Computed values

According to GGA-PBEsol, the (010) surface of MgCd2STe2 (space group Cm) (8.8 Å film) has an ionization potential of 5.74 eV.